Computed values

CdMg6S7 (cadmium magnesium sulfide) [R3m]
functional: r2SCAN
CBM effective mass: 0.32 mₑ

intermetallic NbRuIrMo [Pmmm], lattice fixed to that of NbRuIrCo
functional: vdW-DF-C09
N(E) within ~0.2 eV of E_F: 0.911 states/eV per atom
average v_F: 5.986 10⁵ m/s